Calculated properties

According to r2SCAN on HSE06 geometries, the P_Si–Ga_Si pair in alpha-quartz SiO2 (No. 154) (charge -1, spin 1/2, about C1 symmetry, nucleus: O with 1 Si at 1.61 Å and 1 P at 1.70 Å, 1.7 Å from the atom with the most spin) (remark: this charge is never the stable one; in a test radical the isotropic part was over 25% off the all-electron value) has an a_iso(¹⁷O) of -164 MHz and a ¹⁷O anisotropic hfi parameter (A∥ − a)/2 of -27.9 MHz. At the HSE06 ΔSCF on r2SCAN geometries level, the N_O–Ga_Al pair in α-Al2O3 (No. 167) (charge -1, atom: N with 3 Al at 1.82 to 1.90 Å and 1 Ga at 1.83 Å, part of the defect) (remark: such values missed their lab check) shows a ΔEB(N 1s) relative to N_O (q = -1) of 0.37 eV. According to spin-polarized r2SCAN+rVV10 on geometries relaxed without spin, an MFM capacitor at 0 V (ferroelectric: tetragonal P4mm KNbO3 (001), both electrodes: Ag (001)) (16 cation-containing layers, NbO2/KO lower/upper terminations, face-centred cubic Ag strained into registry with the film, atomically abrupt, monodomain, after spontaneous down-to-up polarization reversal) (remark: the same calculation in HSE06 missed its lab check; sensitive to the k-mesh; carriers spilled into the film in r2SCAN+rVV10, so barriers and fields reflect a pinned band edge, not the interface) has a conduction-band offset from the electrode Fermi level (P away from the interface) of -0.60 eV, a Φn (P pointing toward the interface) of 0.62 eV, a p-type SBH (polarization away from the interface) of 2.59 eV and a hole SBH at the interface on the head side of the polarization vector of 1.37 eV. According to transition-state theory with Eckart tunneling on CCSD(T)//ωB97X-D3(BJ), the gas-phase silylation PtCl2(CO)2 + SiH4 → Pt(SiH3)Cl(CO)2 + HCl (remark: not checked against measurements; its basis overbinds saddles with such heavy atoms, so the barrier is probably too low) has a base-10 logarithm of the limiting high-pressure rate constant k∞ in cm³ molecule⁻¹ s⁻¹ at 100 °C of -28.4, a base-10 logarithm of the limiting high-pressure rate constant k∞ in cm³ molecule⁻¹ s⁻¹ at 200 °C of -25.1, a base-10 logarithm of the limiting high-pressure rate constant k∞ in cm³ molecule⁻¹ s⁻¹ at 300 °C of -23.0 and a base-10 logarithm of the limiting high-pressure rate constant k∞ in cm³ molecule⁻¹ s⁻¹ at 400 °C of -21.4. At the ωB97M-V without VV10//ωB97X-D3(BJ) level, gaseous VO(NH2) (name: amidooxovanadium) (remark: not checked against measurements) shows an isotropic static electronic polarizability of 7.51 Å3. According to LAK on r2SCAN geometries, an In atom (bonded to 5 O; 3.98 Å from the defect) at an O vacancy holding one H (charge -1; as H on metal; the missing O was bonded to 2 Ga and 1 Zn; nearest metals Zn at 1.5 Å, Ga at 1.7 Å, Ga at 2.1 Å, In at 3.3 Å and In at 3.8 Å) in low-density a-InGaZnO4 (ρ = 5.24 g/cm³) (remark: such values missed their lab check, which had only other elements; a learned potential made the glass; metals trap two of the electrons, and in HSE06 such forms are almost never as stable as charge +1) has an indium-115 quadrupolar coupling C_Q of -248 MHz. According to r2SCAN+rVV10, a neutral Y atom on Al's site in H-covered AlN(0001)-2×2 with N adatoms (A_cell = 1.00 nm²) (remark: its k-points omit Γ, so the gap may be too wide) has a highest occupied level of the slab (with Y in the top atomic layer (a covered site), relative to vacuum) of -5.67 eV, a lowest unoccupied level of the slab (with Y in the top atomic layer (a covered site), relative to vacuum) of -2.70 eV, a highest occupied level of the slab (with Y in the top atomic layer (a site that bears an adatom), relative to vacuum) of -5.26 eV and a lowest unoccupied level of the slab (with Y in the top atomic layer (a site that bears an adatom), relative to vacuum) of -1.67 eV. According to r2SCAN+rVV10//rev-vdW-DF2, the reaction Rh(MeCp)* + O* → Rh(cyclo[C(CH2)CHCHCHCH])* + OH* on Rh(111) (remark: this method puts whole depositions too far uphill; the slab's lower magnetic state isn't used) has a reaction energy for separately adsorbed reactants and products of -0.15 eV.